## RbNaGeF6 in P3m1
vdW-DF results
mean atomic volume: 16.4 Å³/atom

## rhombohedral Fe2Co2Ni in R3m
r2SCAN results
mean atomic volume: 11.2 Å³/atom

## monoclinic Si5GeN8 in Pm
GFN1-xTB (tight binding) results
effective mass of electrons: 0.88 m_e

## GaSe, sheet
PW91 results
remark: without LO-TO splitting
highest optical phonon frequency at Γ: 301 cm^-1

## Pd2HgAg in C2/m, -1% biaxial strain in the (010) plane
PBEsol results
mean atomic volume: 16.1 Å³/atom

## orthorhombic CdHgBr2I2 in Pmm2
PBE+D3(BJ) results
remark: doubtful
hole effective mass (harmonic mean over directions): 0.646 m_e

## cubic Mg4TiSnO8 in F-43m, +3% shear strain between [110] and [001]
CHGNet 0.3.0 (machine-learned potential) results
E_strained − E_unstrained: 1.682 meV atom⁻¹
tangential stress: 1.623 GPa

## trigonal In3GaSb2As2 in P3m1
MACE-MPA-0 (machine-learned potential) results
enthalpy of formation: -0.16 eV atom⁻¹